First-principles data

We ran RPBE on r²SCAN geometries on silver replacing hafnium in cubic HfN (hafnium nitride) in Fm-3m (chemical potentials bounded by the elemental phases or spontaneous vacancy formation, competing compounds not considered) (remark: not checked against measurements) and found that its solution energy (Hf-rich, Ag from bulk Ag) is 3.78 eV and its solution energy (N-rich, Ag from bulk Ag) is 3.01 eV.
When one H2O molecule in non-crystalline TiO2 (min.-energy site, 1 cell, d(center–nearest atom) = 2.39 Å in pristine glass, min. contact d(H···O) = 1.56 Å) is calculated with PBE0-D3(BJ) on r²SCAN+rVV10 geometries (remark: not checked against measurements; a learned potential made the glass; for the intact gas, which may also react with the glass), the solution energy (from the free gas, negative if bound) is -0.69 eV.
When amorphous MgAl2O4 with one added Cu atom (q = -1, EF = Eg/2 above the VBM, average of the lowest-energy sites of all cells) is calculated with r²SCAN+rVV10 on r²SCAN geometries (remark: not checked against measurements; a learned potential made the glass), the solution energy (against bulk Cu) is 3.98 eV and the solution energy (against a free Cu atom) is -0.16 eV.
When Cl at a vacancy trap site in cubic Ir (iridium) in Fm-3m (Cl coordination: 9 Ir, incl. E_f(vacancy), Cl source: HCl, H2 released) is calculated with RPBE on rescaled r²SCAN geometries (remark: not checked against measurements), the solution energy (without zero-point energy) is 5.40 eV and the solution energy (with zero-point energy from r2SCAN) is 5.39 eV.
We ran r²SCAN on an extra Al atom in amorphous SiOₓ with x = 1.5 (charge +3, Fermi level at mid-gap, mean over cells' lowest sites) (remark: not checked against measurements; the glass is a bond-switching model) and found that its solution energy (against bulk Al) is 5.68 eV and its solution energy (against a free Al atom) is 2.10 eV.
When tantalum replacing silicon in tetragonal MoSi2 (molybdenum disilicide) in I4/mmm (chemical potentials bounded by the elemental phases or spontaneous vacancy formation, competing compounds not considered) is calculated with PBEsol on r²SCAN geometries (remark: not checked against measurements; may not be converged with the cell's size), the solution energy (Mo-rich, Ta from bulk Ta) is 1.66 eV and the solution energy (Si-rich, Ta from bulk Ta) is 2.56 eV.
We ran PBE0-D3(BJ) on r²SCAN+rVV10 geometries on one Xe atom in hydrogenated amorphous silicon carbide (SiC:H) with 42% H (modelled as Si40C44H60) (at one cell's lowest site, centred 2.22 Å from the nearest atom of the undisturbed glass, closest contact Xe to H 2.44 Å) (remark: not checked against measurements; the glass is a bond-switching model) and found that its solution energy (from the free gas, negative if bound) is 0.38 eV.
When the boron interstitial in cubic Pt (platinum) in Fm-3m (B at the most stable site, with 6 Pt neighbors, α-rhombohedral boron reference) is calculated with r²SCAN (remark: this method missed its lab check on heats of solution; run without spin, though r2SCAN would give the crystal moments), the solution energy (without zero-point energy) is -0.34 eV.